Computed values

Task: estimate the DFT (r2SCAN) result for PbGeO4 (P2_1/c, no. 14) (remark: doubtful: the cell and its end members may not have kept one structure).
Answer: enthalpy of mixing ΔH_mix from the Pa-3 end members PbO2 and GeO2 -2.222 meV atom⁻¹